Crystal, Case, Functional, Remark, Shortest W-W bond distance [angstrom], Longest W–W bond length [angstrom], Bond length between surface W and adsorbate Cl [angstrom]
bare W(110), "surface W atom (bonded to 10 W, and to Cl of the adsorbate; level with the adsorbate-free surface's top heavy atom; one of 3 alike) beside intact adsorbed SiCl4, coverage 0.88 per nm²", r2SCAN+rVV10, "at best metastable, as a reacted form is lower", 2.71, 3.19, 2.79